Calculated properties

## tetragonal tin(II) oxide, Fe interstitial migration, singly positive, unpaired electrons: 3
RPA+ on r2SCAN's orbitals results
remark: this method missed its lab check
barrier height for (0 0 1) in-plane migration: 0.47 eV

## NaCu(SO4)F [C2/c], (100) surface, ending in O over O and NaCuSF
r2SCAN results
tensile surface stress τ averaged over in-plane directions: 0.4 N/m

## KLiBeF4 [P63], (10-10) surface, ending in F over 2 K, from the bulk band edges
r2SCAN results
valence band maximum below the vacuum level: 7.98 eV

## monoclinic zirconium(IV) oxide [P2₁/c], C(O)-Hf(Zr)
r2SCAN results
remark: the host may rearrange around C_O(+4)
E_b (positive if bound) for C(O)•••• + Hf(Zr)× → (C(O)-Hf(Zr))••••: 0.02 eV

## LuPt2Si2 [P4/nmm], (100) surface, ending in LuPt2Si2 over LuPt2Si2
r2SCAN results
Lu surface-atom displacement along the outward normal, referenced to the slab center: -0.22 Å
Si surface-atom displacement along the outward normal, referenced to the slab center: 0.14 Å

## C₁₀H₁₂CdN₄O₄ [P1̄], Vac(O) defect, 2i site at (0.13, 0.29, 0.89)
r2SCAN+rVV10 with HSE06 band edges results
ZPL energy for electron capture by the +2 charge state: 2.85 eV
Franck–Condon shift for electron capture at charge +2: 0.82 eV
average phonon energy for electron capture in charge state +2: 119 meV
configuration-coordinate crossing-point barrier for electron capture by the +2 charge state: 1.25 eV
vertical emission energy for radiative electron capture by the +2 state: 2.03 eV
full width at half maximum of the emission band at room temperature for electron capture at charge +2: 0.74 eV

## TiAuIn [F4̄3m], (100) surface, terminated by a half layer of Au over TiIn
r2SCAN results
E_surf: 1.66 J m⁻²

## zinc-blende GaP [F-43m], N on P's site next to Te on P's site
r2SCAN results
metastable charge-state transition level (+/0) referenced to the VBM: 1.60 eV

## Ba₂Pd(PO₄)₂ [C2/m], (001) surface, terminated by O over O and Ba, from the bulk band edges
r2SCAN results
CBM depth below vacuum: 3.39 eV

## ordered In₀.₇₅Al₀.₂₅P [P4̄3m], P(In) defect
r2SCAN with HSE06 band edges results
charge-state transition level (2+/+) referenced to the VBM: 1.05 eV
charge-state transition level (2+/+) under the CBM: 0.95 eV
charge-state transition level (+/0) referenced to the VBM: 1.29 eV
charge-state transition level (+/0) under the CBM: 0.72 eV
charge-state transition level (0/-) referenced to the VBM: 1.79 eV
charge-state transition level (0/-) under the CBM: 0.21 eV

## B1 magnesium monoxide, N(O)-Hᵢ
r2SCAN results
remark: N_O–H_i(+4) may not be converged
charge-state transition level (4+/+) referenced to the VBM: -0.95 eV

## cubic Laves phase HfFe₂, (110) surface, terminated by a half layer of Fe over HfFe
r2SCAN results
m_loc of the uppermost Fe sites: 2.90 Bohr magnetons
m_loc of the uppermost Hf sites: 0.56 Bohr magnetons

## zinc diselenite [C2/c], (110) surface, terminated by Se over O, from the bulk band edges
HSE06 results
CBM depth below vacuum: 2.52 eV

## β-gallium sesquioxide [C2/m], hole self-trapping
r2SCAN results
self-trapping energy E_ST: 0.67 eV
energy level above the valence band maximum: 1.88 eV
lattice deformation energy: 1.21 eV
activation energy for hopping: 0.07 eV

## Rb2Be2Si2O7 [Pnn2], (010) surface, ending in Rb2O over Si, from the bulk band edges
HSE06 results
valence band maximum below the vacuum level: 5.58 eV

## Ruddlesden–Popper Sr₃Ti₂O₇ [I4/mmm], migration of the O vacancy, ion charge: -2, path: the easiest
r2SCAN on a learned potential's paths results
migration energy: 0.94 eV

## La₃GaO₆ [Cmc2₁], Si(Ga) defect, in the growth environment that most promotes this defect
r2SCAN with HSE06 band edges results
remark: further charges may be stable
formation energy ΔE_f with the Fermi level at the center of the bandgap: -0.60 eV

## Zn₃SeS₂ [Cc], Vac(Se) defect, in the growth environment that most promotes this defect
r2SCAN with HSE06 band edges results
remark: further charges may be stable
formation energy ΔE_f with the Fermi level at the center of the bandgap: 2.16 eV

## LaSiP₃ [P2₁/c], Vac(Si) defect, in the growth environment that most promotes this defect
r2SCAN with HSE06 band edges results
remark: further charges may be stable
defect formation energy at the valence band maximum (q = +2): 1.50 eV
defect formation energy at the valence band maximum (q = +1): 1.61 eV
defect formation energy at the valence band maximum (q = 0): 1.14 eV
defect formation energy at the valence band maximum (q = -1): 2.50 eV
defect formation energy at the valence band maximum (q = -2): 3.70 eV

## ordered Ba₀.₅Ca₀.₅O [Pnma], K(Ba) defect
r2SCAN with HSE06 band edges results
remark: further charges may be stable
number of unpaired electrons in the 0 charge state: 1
number of unpaired electrons in the -1 charge state: 0.00

## MgBeO₂ [Pna2₁], N(O) defect, at (0.11, 0.15, 0.43), Wyckoff 4a
r2SCAN with HSE06 band edges results
full width at half maximum of the emission band at room temperature for electron capture at charge 0: 0.85 eV

## CaRu₂Al₁₀ [Cmcm], (111) surface, terminated by 2 Al over Al
r2SCAN results
workfunction: 4.15 eV

## AcSF [P4/nmm], F(S) defect, in the growth environment that most promotes this defect
r2SCAN with HSE06 band edges results
defect formation energy at the valence band maximum (q = +1): -2.39 eV
defect formation energy at the valence band maximum (q = 0): 0.51 eV

## YP5O14 [C2/c], (11-1) surface, ending in O over half a plane of O, 2 O and PO, from the bulk band edges
HSE06 results
CBM depth below vacuum: 2.93 eV